the thallium tantalum selenide TlTaSe3 [P6_3mc] was studied in HSEsol, where its magnetization M equals 0.00 Bohr magnetons per atom. Fe3ZnB2 [C2/m] was studied in DFT-r2SCAN (remark: the magnetic order is undecided), where its magnetization M equals 0.00 Bohr magnetons per atom. Within r2SCAN+rVV10, H6O2KAl3F12 [R-3m] is found to have a magnetization M of 0.00 Bohr magnetons per atom. the strontium tantalum molybdenum oxide Sr2TaMoO6 [I4/m] was studied in DFT-r2SCAN, where its magnetization M equals 0.00 Bohr magnetons per atom. Within DFT-r2SCAN, AgRhF4 [Cmmm] is found to have a magnetization M of 0.00 Bohr magnetons per atom. Within HSEsol, Cs4Sb2I3Cl9 [P4/nmm] is found to have a magnetization M of 0.00 Bohr magnetons per atom. Within DFT-r2SCAN, Fe8Co3Rh5 [Pm-3m] is found to have a magnetization M of 2.28 Bohr magnetons per atom. Within DFT-PBE, the Pd-In compound Pd5In3 [Pbam] is found to have a magnetization M of 0.00 Bohr magnetons per atom. Within r2SCAN+D4, AgPaSe3 [R-3] is found to have a magnetization M of 0.00 Bohr magnetons per atom. CsNaSnSeS [Pnma] was studied in r2SCAN+rVV10, where its magnetization M equals 0.00 Bohr magnetons per atom. Ti2CsICl4 [C2/m] was studied in r2SCAN+rVV10, where its magnetization M equals 0.00 Bohr magnetons per atom. Lu2C2Te [C2/m] was studied in DFT-r2SCAN, where its magnetization M equals 0.00 Bohr magnetons per atom. the ytterbium nickel aluminum oxide Yb6Ni3Al7O24 [I-43d] was studied in DFT-r2SCAN (remark: the magnetic order is undecided), where its magnetization M equals 0.12 Bohr magnetons per atom. NbTe2 [P-3m1] was studied in r2SCAN+D4, where its magnetization M equals 0.02 Bohr magnetons per atom. Within DFT-PBE, the lanthanum tungsten oxide La2WO6 [I-42m] is found to have a magnetization M of 0.00 Bohr magnetons per atom. Within DFT-r2SCAN, the barium strontium zirconium oxide Ba2SrZr3O9 [P6_3/m] is found to have a magnetization M of 0.00 Bohr magnetons per atom. Within rev-vdW-DF2, IrSeI [F-43m] is found to have a magnetization M of 0.00 Bohr magnetons per atom. Within DFT-PBE, the lanthanum osmium phosphide LaOs2P2 [I4/mmm] is found to have a magnetization M of 0.00 Bohr magnetons per atom. the potassium actinium molybdenum oxide KAcMo2O8 [P-3m1] was studied in DFT-HSE06, where its magnetization M equals 0.00 Bohr magnetons per atom. Within HSEsol, the magnesium zinc beryllium telluride MgZn2BeTe4 [Pm] is found to have a magnetization M of 0.00 Bohr magnetons per atom. the Th-Zr-Pt-Sn compound Th3Zr2Pt5Sn5 [R3m] was studied in DFT-r2SCAN, where its magnetization M equals 0.00 Bohr magnetons per atom. the tantalum vanadium carbide Ta4VC5 [C2/m] was studied in r2SCAN+rVV10, where its magnetization M equals 0.00 Bohr magnetons per atom. SiF3 [C2/m] was studied in rev-vdW-DF2, where its magnetization M equals 0.00 Bohr magnetons per atom. LiBF4 [Cmcm] was studied in DFT-HSE06, where its magnetization M equals 0.00 Bohr magnetons per atom. Within DFT-PBE, ZnSrB2O5 [Ima2] is found to have a magnetization M of 0.00 Bohr magnetons per atom. the Pt-In compound PtIn4 [I4_1/amd] was studied in DFT-r2SCAN, where its magnetization M equals 0.00 Bohr magnetons per atom. Within DFT-r2SCAN, the Tb-Hg compound TbHg3 [Pm-3m] (remark: 4f moments left out) is found to have a magnetization M of 0.00 Bohr magnetons per atom. Within r2SCAN+rVV10, Fe2RbCl2F5 [P4/mbm] is found to have a magnetization M of 0.00 Bohr magnetons per atom. Within DFT-r2SCAN, MoGa4 [F-43m] is found to have a magnetization M of 0.00 Bohr magnetons per atom. the Zr-Fe-Co-Pd compound ZrFe4Co6Pd [P4/mmm] was studied in DFT-PBE, where its magnetization M equals 1.62 Bohr magnetons per atom. CrRbBrCl2 [Ibam] was studied in r2SCAN+U+rVV10, where its magnetization M equals 0.80 Bohr magnetons per atom. MgH2 [Pa-3] was studied in DFT-HSE06, where its magnetization M equals 0.00 Bohr magnetons per atom.